## TiSi$_2$ (Fddd, orthorhombic), free-standing (001) slab, 1.7 nm thick,, 8-atomic-layer slab with an ordered overlayer of 5.1 F atoms per nm² adsorbed on its upper surface, axes chosen so that a < b < c
PBEsol on rescaled r2SCAN geometries results
N(E$_F$) per atom of the conductor: 0.366 states/(eV atom)

## RhAl (Pm$\bar{3}$m, cubic), free-standing (110) slab, 1.05 nm thick,, number of atomic layers N = 5
PBEsol on rescaled r2SCAN geometries results
N(E$_F$): 0.330 states/(eV atom)